NbFeMn$_{2}$O$_{6}$ [R3, no. 146], T/K = 600; r²SCAN+U; phonon frequency below which 50% of the heat is carried for a grain size of 100 nm: 79 cm-1; phonon frequency below which 90% of the heat is carried for a grain size of 100 nm: 198 cm-1
GaSr$_{3}$N$_{3}$ [P6$_{3}$/m, no. 176], T/K = 300; DFT (r2SCAN); phonon frequency below which 50% of the heat is carried for a grain size of 100 nm: 69 cm-1; phonon frequency below which 90% of the heat is carried for a grain size of 100 nm: 147 cm-1
cesium samarium oxide (CsSmO2) [P63/mmc], at 600 kelvin; DFT (r2SCAN); phonon frequency below which 50% of the heat is carried for a grain size of 100 nm: 78 cm-1; phonon frequency below which 90% of the heat is carried for a grain size of 100 nm: 162 cm-1